| Compound | System | Method | Remark | Thermal conductivity (lattice part, 200 K) [W m⁻¹ K⁻¹] | Thermal conductivity (lattice part, 400 K) [W m⁻¹ K⁻¹] | Thermal conductivity (lattice part, 600 K) [W m⁻¹ K⁻¹] |
|---|---|---|---|---|---|---|
| β-silicon carbide | interstitial As, charge state +5, free-carrier scattering neglected, defect concentration 1 × 10²⁰ cm⁻³ | PBEsol (partly with r2SCAN force constants) + T-matrix and Boltzmann transport | the same calculation in r2SCAN missed its lab check on dopants that give free carriers; the defect's scattering is probably a little low; may not be converged in the phonon mesh | 217 | 120 | 88.0 |